Computed values

isolated Sb(ads) at step B (triangular microfacet) of Au(111)
functional: r2SCAN+rVV10
minimum Au distance at the step's foot: 2.74 Å
net Bader charge at the bottom of the step: 0.54 e
absolute Hirshfeld spin magnetic moment at the base of the step: 0.00 μB

single aluminum adatom on aluminum (111) with gold on a quarter of the top-layer lattice sites
functional: r2SCAN+rVV10
remark: the added element's arrangement is assumed
shortest distance to an Au atom at the most stable adsorption site: 2.52 Å
vertical distance above the outermost atom of the clean surface, at the minimum-energy site: 1.77 Å
abs(ms) of the adatom from Hirshfeld partitioning, lowest-energy adsorption site: 0.00 μB